| formula | space group | system | theory | remark | result |
|---|---|---|---|---|---|
| VNbO4 | C2/m | (110) surface, 7.3 Å film | DFT-r2SCAN | - | electron affinity 4.3 eV |
| LaCu2Sb2S2O4 | Fmmm | Zn substituting for Cu, 1 in 6 | vdW-DF-cx | doubtful: it includes the strain energy of another functional's geometry | ΔE_sub -1.0 eV |
| Zr3Fe2Ir | P4/mmm | (110) surface, 4.5 Å film | DFT-HSE06 | - | calculated bandgap energy 0.0 eV |
| tetragonal NbMo₅Pt₂ | P4̄m2, No. 115 | zinc incorporated on the platinum sublattice, on 1 of 8 sublattice sites | rev-vdW-DF2 | - | electronic density of states near the Fermi level (within about 0.4 eV) 0.984 states/eV per atom |
| orthorhombic SrZn₂Al₅ | Immm, No. 71 | gallium incorporated on the aluminum sublattice (7-fold site), on 1 of 20 sublattice sites | optB88-vdW | doubtful: it includes the strain energy of another functional's geometry | ΔE_sub 0.0 eV |
| cubic Pd₃In (311) surface | Pm3̄m, No. 221 | 4.8 Å thick film | HISS | - | electronic density of states near the Fermi level (within about 0.2 eV) 0.300 states/eV per atom |
| orthorhombic GaAl₂As₂Sb (010) surface | Imm2, No. 44 | 12.4 Å thick film | DFT-r2SCAN | - | E_vac − E_VBM 4.9 eV |
| tetragonal Ca₂AuGa | P4/mmm, No. 123 | - | DFT-r2SCAN | doubtful | mean magnitude of the group velocity on the Fermi surface 5.807 10⁵ m/s |
| PtPd2Ni5 | Pmm2 | neutral Pt vacancy, 32-atom cell, from the pure elements | DFT-PBEsol | - | energy of formation 2.0 eV |
| tetragonal Hf₅MoFe₄ | P4/mmm, No. 123 | - | PET-OMat-S (machine-learned potential) | - | formation enthalpy -0.3 eV/atom |
| rhombohedral K₄ZnSb₂ (112̄0) surface | R3̄m, No. 166 | 5.9 Å thick film | HSE12 | - | electron affinity 1.4 eV |
| monoclinic In₄AlAs₃Sb₂ (010) surface | Cm, No. 8 | 8.7 Å thick film | DFT (LDA) | - | calculated lowest direct bandgap 0.924 eV |
| rhombohedral Mo₃Si₅C₈ | R3m, No. 160 | phosphorus incorporated on the silicon sublattice (site 4 of 5), doped with 5% phosphorus | DFT-PBEsol | - | electronic density of states near the Fermi level (within about 0.4 eV) 0.387 states/eV per atom |
| tetragonal CaLa₂Zn | P4mm, No. 99 | - | vdW-DF-cx | - | electronic density of states near the Fermi level (within about 0.4 eV) 1.169 states/eV per atom |
| Ti3MoRu2 | P4/mmm | (110) surface, 8.7 Å film | r2SCAN+SOC | - | E_vac − EF 4.5 eV |
| orthorhombic Ru₃CuAl₆ | Amm2, No. 38 | neutral aluminum vacancy (site 2 of 6), 30-atom supercell, elemental reference states | DFT-HSE06 | doubtful: it includes the strain energy of another functional's geometry | energy of formation 1.8 eV |